First-principles data

MgSnO2 (I4mm)
functional: DFT (r2SCAN)
mean electronic relative permittivity: 3.957
long-wavelength refractive index (mean over directions): 1.989
birefringence (extraordinary less ordinary index): -0.035

Hg2InAlI4 (P1)
functional: DFT (r2SCAN)
remark: doubtful: differences from other cells or methods may come from unequal k-meshes, smearings or other settings
mean electronic relative permittivity: 5.177

Ba3SrGe2Se8 (Pm)
functional: DFT (r2SCAN)
mean electronic relative permittivity: 5.314
long-wavelength refractive index (mean over directions): 2.305

B1 BaO, at 8 GPa
functional: DFT-PBEsol
mean electronic relative permittivity: 4.365
long-wavelength refractive index (mean over directions): 2.089
birefringence (extraordinary less ordinary index): 0.000
observed: BaO (Fm-3m) at ambient pressure: electronic permittivity = 4 (square of refractive index); BaO (rock-salt, Fm-3m) at ambient pressure: refractive index = 1.98 (at 589 nm)

NaSnAlF6 (P1)
functional: SG4
mean electronic relative permittivity: 2.419
long-wavelength refractive index (mean over directions): 1.555

KVCl6 (F-43m)
functional: DFT-PBEsol
remark: doubtful
mean electronic relative permittivity: 4.968
long-wavelength refractive index (mean over directions): 2.229

ilmenite MgTiO3
functional: N12
mean electronic relative permittivity: 4.686
long-wavelength refractive index (mean over directions): 2.165
birefringence (extraordinary less ordinary index): -0.323
observed: refractive index = 2.19 (geikielite (hexagonal), mean index)

ordered In0.2Ga0.4Al0.4As (I-4m2)
functional: DFT-PBEsol
remark: doubtful
mean electronic relative permittivity: 12.36
mean lattice thermal conductivity at 300 K: 17.04 W/(m K)
lattice thermal conductivity across the c axis at 300 K: 20.36 W/(m K)
mean lattice thermal conductivity at 300 K with a single isotope of each element: 17.14 W/(m K)
long-wavelength refractive index (mean over directions): 3.515

K2PbSe2O8 (R-3m), -0.8% biaxial strain in the (11-20) plane
functional: DFT (r2SCAN)
mean electronic relative permittivity: 3.095
long-wavelength refractive index (mean over directions): 1.759

Li4CuNBr2 (Immm)
functional: DFT-PBEsol
remark: doubtful
mean electronic relative permittivity: 4.771
long-wavelength refractive index (mean over directions): 2.184

HfSi3C4 (P-4m2)
functional: AK13
mean electronic relative permittivity: 8.060
long-wavelength refractive index (mean over directions): 2.839

Cs2TaOI4Br (I4mm)
functional: DFT (LDA)
remark: doubtful
mean electronic relative permittivity: 4.040
long-wavelength refractive index (mean over directions): 2.010

Sn3SiS8 (P-4)
functional: DFT-PBEsol
mean electronic relative permittivity: 5.901
mean lattice thermal conductivity at 300 K: 1.380 W/(m K)
lattice thermal conductivity across the c axis at 300 K: 1.321 W/(m K)
lattice thermal conductivity along the c axis at 300 K: 1.499 W/(m K)
mean lattice thermal conductivity at 300 K with a single isotope of each element: 1.390 W/(m K)
long-wavelength refractive index (mean over directions): 2.429

Rb4TlBr5 (I4)
functional: DFT-PBEsol
mean electronic relative permittivity: 2.996
long-wavelength refractive index (mean over directions): 1.731
birefringence (extraordinary less ordinary index): 0.026

ordered Ba0.5Sr0.5N3Cl (Pm)
functional: DFT-PBEsol
mean electronic relative permittivity: 3.352
long-wavelength refractive index (mean over directions): 1.831

MgCd2STe2 (Cm)
functional: DFT-PBEsol
remark: doubtful
mean electronic relative permittivity: 7.002
long-wavelength refractive index (mean over directions): 2.646

CsRbK2BeAs2 (R3m)
functional: DFT-PBEsol
remark: doubtful
mean electronic relative permittivity: 4.889
long-wavelength refractive index (mean over directions): 2.211

K2InBiIBr5 (P1)
functional: DFT-PBEsol
mean electronic relative permittivity: 5.128
long-wavelength refractive index (mean over directions): 2.265

ordered Ba0.25Sr0.5Ca0.25Te (Cmmm)
functional: PBEsol+D3(BJ)-ATM
mean electronic relative permittivity: 6.643
long-wavelength refractive index (mean over directions): 2.578

ordered Sc0.5In0.5N (P4/nmm)
functional: SOGGA11
remark: doubtful
mean electronic relative permittivity: 8.542
long-wavelength refractive index (mean over directions): 2.923

Cs2NaIrCl6 (Fm-3m)
functional: DFT (r2SCAN)
mean electronic relative permittivity: 3.074
long-wavelength refractive index (mean over directions): 1.753
birefringence (extraordinary less ordinary index): 0.000

NaGaIn2I6 (R-3)
functional: DFT-PBEsol
remark: doubtful
mean electronic relative permittivity: 6.734
long-wavelength refractive index (mean over directions): 2.595

KSnAs (R3m)
functional: DFT-PBEsol
remark: doubtful
mean electronic relative permittivity: 10.63
long-wavelength refractive index (mean over directions): 3.260

NbIrSi (F-43m)
functional: DFT-PBEsol
remark: doubtful
mean electronic relative permittivity: 21.10
long-wavelength refractive index (mean over directions): 4.593